{"compound": "LaPdBi", "space_group": "P6₃/mmc", "method": "r2SCAN+rVV10", "field gradient Vzz (La) [×10²¹ V/m²]": 1.05, "field gradient's asymmetry (La)": 0.00, "quadrupole coupling size (La) [MHz]": 5.23, "highest NQR line (La) [MHz]": 1.12, "field gradient Vzz (Pd) [×10²¹ V/m²]": 10.3, "field gradient's asymmetry (Pd)": 0.00}